Calculated properties

MoSSe (Cm)
functional: PBEsol+DMFT
max. long-lived d moment (PM state): 0.025 Bohr magnetons
largest instantaneous d-shell moment m<sub>inst</sub>: 1.746 Bohr magnetons

GeMnN<sub>2</sub> (P6<sub>3</sub>/mmc)
functional: hybrid DFT (HSE06)
net magnetization: 0.8 Bohr magnetons per atom

SSe<sub>5</sub>SiSn<sub>2</sub> (P3m1), at the lattice parameters of Sn<sub>2</sub>GeSSe<sub>5</sub>
functional: r2SCAN+rVV10
bulk modulus K: 31 GPa

Fe<sub>6</sub>Ge<sub>6</sub>Mn (P6/mmm)
functional: N12
computed VBM–CBM gap: 0.0 eV

Pd2CuSn (P4/mmm)
functional: MACE-MPA-0 (machine-learned potential)
V/N: 16 Å³ per atom

MgHgCd2Te4 (R3m)
functional: DFT (r2SCAN)
V/N: 35 Å³ per atom

Ti3Ga5 (Pmmm)
functional: MVS
N(E) within ~0.2 eV of E<sub>F</sub>: 0.475 states/eV per atom

Ta3Co5 (Cmmm)
functional: DFT (LDA)
remark: doubtful: it includes the strain energy of another functional's geometry
ΔE<sub>f</sub>: -0.2 eV atom⁻¹

Co<sub>2</sub>CrNPd (P4/mmm), ε = +2.4% along [001], all other strain components zero
functional: DFT (r2SCAN)
nearest-neighbor distance averaged over all atoms: 2.078 Å

ZrIr7 (Fm-3m), +2% uniaxial strain along [110]
functional: rMS-RPBEl
computed VBM–CBM gap: 0.0 eV

GeSi<sub>2</sub> (P-3m1), biaxially strained by -2.4% in the (0001) plane
functional: hybrid DFT (HSE06)
lattice constant a: 3.788 Å
unit cell dimension c: 19.39 Å
theoretical density: 3.552 g/cm³
nearest-neighbor distance averaged over all atoms: 2.343 Å
min. Ge–1NN distance: 2.348 Å
longest Ge bond length in the first coordination shell: 2.449 Å

HgPb<sub>3</sub>S<sub>3</sub>Se (R3m)
functional: DFT (r2SCAN)
theoretical density: 8.024 g/cm³
nearest-neighbor distance averaged over all atoms: 2.928 Å
lattice constant a: 4.196 Å
unit cell dimension c: 40.61 Å
mean bond length between the Hg site and its 6 nearest neighbours: 2.832 Å

NiS<sub>4</sub>Zr<sub>2</sub> (Cm), uniaxially strained by -3% along [010]
functional: DFT (r2SCAN)
longest Zr bond length in the first coordination shell: 2.984 Å
average transverse strain: 0.725 %

AsCo<sub>2</sub>O<sub>6</sub> (P-31m)
functional: DFT (LDA)
remark: doubtful: it includes the strain energy of another functional's geometry
ΔE<sub>f</sub>: -1.4 eV atom⁻¹

Ca<sub>2</sub>HfIr<sub>4</sub>Zr<sub>3</sub> (C222)
functional: TPSS
N(E) within ~0.2 eV of E<sub>F</sub>: 0.703 states/eV per atom

TiSe3 (Cmcm)
functional: rev-vdW-DF2
V/N: 22 Å³ per atom

Ag<sub>2</sub>Al<sub>9</sub>Cu<sub>4</sub> (C2)
functional: DFT (PBEsol)
computed VBM–CBM gap: 0.0 eV

IrGa4Al (I4/mcm), -2.4% biaxial strain in the (001) plane
functional: DFT (r2SCAN)
E<sub>strain</sub>: 10.14 meV per atom
⟨σ<sub>∥</sub>⟩ (tension positive): -4.190 GPa

GaMn<sub>2</sub>Ta (P4/mmm), biaxially strained by +3.6% in the (001) plane
functional: DFT (PBEsol)
net magnetization: 0.5 Bohr magnetons per atom

As<sub>2</sub>AuPt (P-3m1)
functional: WC
V/N: 19 Å³ per atom

BaF<sub>6</sub>Mn<sub>2</sub> (P-31m)
functional: hybrid DFT (HSE06)
computed VBM–CBM gap: 4.6 eV

Hf3ZrO8 (Cm)
functional: DFT (PBEsol)
ΔE<sub>f</sub>: -3.6 eV atom⁻¹

BGa<sub>3</sub>P<sub>4</sub> (P-4m2), Pmm2-type ordering
functional: RPA@r2SCAN
ΔE vs. P-4m2 order: 0.140 meV per atom

BePb3S4 (P-43m), on the lattice of BeCd3S4
functional: DFT (r2SCAN)
nearest-neighbor distance averaged over all atoms: 2.209 Å
mean bond length between the Pb site and its 4 nearest neighbours: 2.632 Å